With DFT-HSE06, we obtain for NiC2N2SeS (Cm) (magnetic moments in a 120° spiral) (remark: doubtful) an energy relative to the parallel start of 15.69 meV per Ni atom. Calculations on LaNiO6Br (P312) (magnetic moments in a 120° spiral) with revPBE0 (remark: doubtful: the k-mesh, or the interpolation on it, may be too coarse) yield an energy relative to the parallel start of -8.646 meV per Ni atom. With DFT-HSE06, we obtain for CuNiO2 (C2/m) (magnetic moments in a 120° spiral) (remark: doubtful) an energy relative to the parallel start of 43.06 meV per Ni atom. With HSEsol, we obtain for KNiGaF6 (P312) (up-up-down spin configuration) (remark: doubtful: the k-mesh, or the interpolation on it, may be too coarse) an energy relative to the parallel start of -0.349 meV per Ni atom.